{"compound": "an adlayer of atomic Si on Mo(110)", "system": "1.12 nm² cell", "method": "rev-vdW-DF2", "work function Φ at 0.9 nm⁻² [eV]": 4.89, "mean net charge per adsorbate from Bader analysis, coverage 0.9 per nm² [e]": -0.31, "work function Φ at 2.7 nm⁻² [eV]": 4.99, "mean net charge per adsorbate from Bader analysis, coverage 2.7 per nm² [e]": -0.30, "work function Φ at 5.3 nm⁻² [eV]": 5.05, "mean net charge per adsorbate from Bader analysis, coverage 5.3 per nm² [e]": -0.23}